1. β-Ga2Se3 (space group Cc), Zn on Ga's site: the study of a defect in HSE06 (with r2SCAN's lattice and size correction) HSE06 donor charge transition level below the conduction band minimum 1.99 eV, defect acceptor charge transition level (CTL) relative to EV from the HSE06 hybrid functional 0.37 eV, HSE06 energy separation between the deepest defect level and the nearest band edge 0.37 eV
2. cubic Ba2ScPaO6 (space group #225), (100) face: the study of adsorption in HSE06+D4 (starting from r2SCAN's structures) energy of adsorption of CO from the D4-corrected HSE06 hybrid functional -0.45 eV